Computed values

K2Cd2O3 (P21/c) / DFT-r2SCAN / electron effective mass 0.26 m_e
MgSrAsI (R-3m) / r2SCAN+rVV10 / electron effective mass 0.44 m_e